Within PBEsol+DMFT, ScNiAl2 in Cmcm is found to have a calculated band gap of 0.00 eV.

Within TASK, VWB₄ in Pmmm (1/1 superlattice) is found to have an electronic density of states near the Fermi level (within about 0.4 eV) of 0.398 states/eV per atom.

Within HSE06, Ti₂TaNbBi₂ in P2₁/m (2/2 superlattice) (remark: doubtful: the average over energy may be far from the value at the Fermi level itself, and can even change the other way) is found to have an electronic density of states near the Fermi level (within about 0.4 eV) of 0.430 states/eV per atom.

Within HSE06, K₂AlRhSeS₃ in Cm (2/2 superlattice) is found to have a V/N of 21.0 Å³ per atom.

Nb₂Ta₂AlGa in P6̄m2 (1/1 superlattice) was studied in PBEsol, where its V/N equals 16.6 Å³ per atom.

Co4Fe2AlGa in P4/mmm (1 + 1 superlattice) was studied in r2SCAN, where its electronic density of states near the Fermi level (within about 0.4 eV) equals 0.431 states/eV per atom, its spin polarization ratio near the Fermi energy equals -12.80 %, its G_VRH equals 112.4 GPa, its Hill-averaged Young's modulus equals 284.2 GPa, its maximum spin magnetic moment on a single atom equals 2.968 μ_B and its M_orb for the most magnetic atomic species equals 0.038 μ_B.

A 2D form of ZnSnO₃ (parallel bilayer, O-on-Zn stacking) was studied in HSE12s, where its calculated minimum direct band gap equals 0.502 eV.

Ge₂BiAsSe₂ in P2₁/m (2/2 superlattice) was studied in TM (remark: doubtful: it includes the strain energy of another functional's geometry), where its ΔH_f equals -0.09 eV atom⁻¹.

CaMgSbH in P-6m2 was studied in BLYP (remark: doubtful: it includes the strain energy of another functional's geometry), where its ΔH_f equals -0.58 eV atom⁻¹.

Rb₂MnCl₄ in I4/mmm was studied in MGGAC (remark: not the ground state), where its net magnetization equals 0.71 μB/atom.

In2H2SeS in P-1 (2 + 2 superlattice) was studied in LDA (remark: doubtful: it relaxed to a cell whose proportions differ from the given one's by over 8%), where its V/N equals 21.3 Å³ per atom.

Hf₄C in Pm3̄m was studied in r2SCAN, where its ρ equals 12.82 g/cm3, its unit cell dimension a equals 4.547 angstrom and its mean Hf–neighbor distance (2 nearest neighbors) equals 2.509 angstrom.

Within PET-OMat-S (machine-learned potential), PtAuAl in Cmmm (1/1 superlattice) is found to have a V/N of 15.9 Å³ per atom.

Y₃PAs₂ in I4/mmm was studied in HSE06, where its calculated band gap equals 0.00 eV.

Mg2ZrTiO6 in R3 (1 + 1 superlattice) was studied in r2SCAN (remark: doubtful), where its hole effective mass m_h* harmonically averaged over directions equals 3.015 mₑ.

Ti₂In₂N in R3̄m was studied in PET-OMat-S (machine-learned potential), where its G_VRH equals 50.06 GPa, its Hill-averaged Young's modulus equals 128.8 GPa, its elastic stiffness constant C11 equals 169.1 GPa, its elastic stiffness constant C12 equals 49.11 GPa, its elastic stiffness constant C13 equals 64.40 GPa and its elastic stiffness constant C33 equals 222.4 GPa.

TaMoV₂C₂ in Pm was studied in r²SCAN+rVV10, where its ΔH_f equals -0.52 eV atom⁻¹.

A sheet of BSe (two layers, turned 180°, Se over Se) was studied in r²SCAN+D3(BJ), where its ionization potential (IP) equals 5.74 eV.

SnSe₂ in I4̄2d was studied in HSE06, where its ρ equals 4.569 g/cm3, its mean NN distance equals 2.539 angstrom, its unit cell dimension a equals 6.239 angstrom, its lattice constant c equals 10.33 angstrom and its mean Se–neighbor distance (2 nearest neighbors) equals 2.539 angstrom. When SnSe2 (trigonal, P-3m1) is measured, the density is 6.01 g/cm³.

MoWAl₁₀ in P312 (1/1 superlattice) was studied in PBEsol+DMFT, where its long-time d-shell moment in the paramagnet (maximum over sites) equals 0.070 μ_B, its largest instantaneous d-shell moment m_inst equals 1.726 μ_B and its QP mass enhancement equals 1.031.

A 2D form of Ag₂BrI (bilayer, one layer rotated by 180°, I at the hollow site) was studied in r²SCAN+D3(BJ), where its unit cell dimension a equals 4.384 angstrom, its mean NN distance equals 2.774 angstrom, its thickness t measured between outermost atomic centres equals 11.16 angstrom and its interlayer separation d (center to center) equals 7.101 angstrom.

Ba2Sr2Pt2AuZn in P-6m2 (2 + 2 superlattice) was studied in r2SCAN, where its electronic density of states near the Fermi level (within about 0.4 eV) equals 0.627 states/eV per atom.

Within r2SCAN, NbAsP in P2/m (1/1 superlattice) is found to have an average P nearest-neighbor distance of 2.446 angstrom and an average As nearest-neighbor distance of 2.521 angstrom.

Co2HfSi2 in I4/mmm was studied in BEEF-vdW, where its V/N equals 13.4 Å³ per atom.